GaAlSb2 (space group P-4m2), interstitial W, an ordered alloy / r2SCAN+rVV10 (remark: the spin is unsure; a lower state may be missing) / number of unpaired electrons (q = +2) 2 / number of unpaired electrons (q = +1) 1 / number of unpaired electrons (q = 0) 0.0 / local magnetic moment on the W atom in charge state +2, within its PAW sphere 1.32 μB / local magnetic moment on the W atom in charge state +1, within its PAW sphere 0.64 μB
a-Ga$_2$O$_3$, reaction Ga-O + HF → Ga-F + H-O of one molecule with one Ga-O bond, in the reaction product formed at one typical 1.9 Å bond, where the attacked Ga had 4 O ligands and the departing O bound 3 Ga at 101° and 137° to that bond / r2SCAN+rVV10 (remark: a learned potential made the glass; other bonds change too; the molecule falls apart with no barrier) / Bader effective charge of the Ga being attacked 1.96 e / Bader charge on the leaving O atom -1.32 e / q$_{Bader}$(F of the molecule) -0.79 e / transferred-H Bader charge 0.65 e
α-cristobalite SiO2(101) with 4.9 single silanols per nm², band of the Si-O stretch of OH bonded to Si (mixed with the bend of OH bonded to Si; motion of the slab's own bonds; 6 modes per cell) at the reacting site before the step O-H* + SiMe3(OMe) → O-SiMe2(OMe)* + CH4, 1.6 nm² cell / rev-vdW-DF2 (remark: not checked against measurements) / I$_{IR}$ per cell (E ⊥ surface) 410 km/mol
gaseous Ti(OEt)2, name: diethoxotitanium / CCSD(T)//ωB97X-D3(BJ) (remark: not checked against measurements) / IP_vert 6.49 eV / adiabatic IP 6.24 eV / EA_vert 0.53 eV / EA (adiabatic) 0.59 eV / negative-ion vertical detachment energy 0.61 eV
H elimination from adsorbed SiH$_2$I$_2$ to adsorbed SiHI$_2$ on Si-terminated RhSi(011) (MnP-type, lattice axes b < a < c) carrying 8.8 Cl/nm², 1.58 nm² surface supercell / optB88-vdW//rev-vdW-DF2 (remark: not checked against measurements) / energy change of the surface reaction, each species adsorbed on its own -0.85 eV
vacant O site with H introduced at the defect near the boundary between HfO$_2$ and (001)-oriented Ge, depth 0.4 Å into a-HfO$_2$ above interface 1, the upper Ge(001) face / HSE06 (remark: one site in one model; includes a wider rearrangement of the stack; not checked against measurements) / energy gain on capture of a free H atom (positive if bound) without change of the charge state 0 2.10 eV / binding energy relative to an isolated H atom with the Fermi level at the Ge valence band maximum (positive = bound) 4.02 eV
GaAs, point defect Br$_\text{i}$, in the most stable geometry along its diffusion pathway / HSE06 (remark: the same calculation in r2SCAN missed its lab check) / trace of the relaxation volume tensor for q = +1, E$_F$ at the VBM 30.8 Å3 / relaxation volume of the defect with charge +1, electron chemical potential at the CBM 49.6 Å3
interstitial O atom in the vicinity of the a-HfO$_2$/a-InGaZn$_4$O$_7$ interface, 2.4 Å from interface 1 in a-HfO$_2$, coordinated by 3 Hf and 1 O in the +2 charge state and by 4 Hf in the -2 charge state / HSE06 (remark: one site in one model; includes a wider rearrangement of the stack; the defect moves or rebonds away from this site; not converged with the cell's size; this method missed its lab check) / thermodynamic charge-state transition energy (0/-2) measured from the valence band top of amorphous InGaZn$_4$O$_7$ 2.13 eV / E$_{CBM}$(a-InGaZn$_4$O$_7$) − ε(0/-2) 0.34 eV / thermodynamic charge-state transition energy (0/-2) measured from the valence band top of amorphous HfO$_2$ 1.95 eV / E$_{CBM}$(a-HfO$_2$) − ε(0/-2) 3.60 eV
an O vacancy with added 2 F near the interface of Si4O5N2 on Si(001), 4.7 Å into the amorphous Si4O5N2 from interface 1 / HISS (remark: one site in one model; its depth differs with its charge; not checked against measurements) / binding energy against dissociation into 2 free F atoms (positive = bound), with charge 0 conserved 13.02 eV / binding energy vs. 2 free F atoms (bound if > 0), Fermi energy at the conduction-band minimum of Si 13.02 eV
anatase TiO$_2$(001) hydroxylated to 4.7 terminal OH groups/nm², C atom (bonded to H, C and N; one of 2 alike) of intact adsorbed 1,3-dimethylimidazol-2-ylidene, θ = 0.78 nm⁻² / PBEsol ΔSCF on r2SCAN+rVV10 geometries (remark: the real surface's full reconstruction is left out; at best metastable, as a reacted form is lower) / binding energy E$_b$ of the carbon 1s level with respect to the vacuum level of the surface without adsorbates (calibrated to one measured line) 291.40 eV
N(CH$_3$)$_3$ on the Al/Ru-terminated (110) surface of RuAl / detailed balance with unit sticking on r2SCAN+rVV10//rev-vdW-DF2 (remark: the same calculation in rev-vdW-DF2 missed its lab check on binding energies; the slab's lower magnetic state isn't used) / desorption rate constant at 200 °C, log10(k/s⁻¹) 4.5 / desorption rate constant at 300 °C, log10(k/s⁻¹) 6.6 / desorption rate constant at 400 °C, log10(k/s⁻¹) 8.1
aqueous [WOF$_3$(OH)(H$_2$O)]⁻ ion, octahedral, S = 1/2 / B3LYP-D4/C-PCM with 12 explicit outer waters / average first-shell W–F distance 2.001 Å / average tungsten–oxo bond length 1.721 Å / mean bond length ⟨W–OH⟩ 1.973 Å / mean W–O(water) bond distance 2.245 Å / total number of HBs donated to the outer solvating waters 3 / number of hydrogen bonds accepted from outer-sphere water molecules 6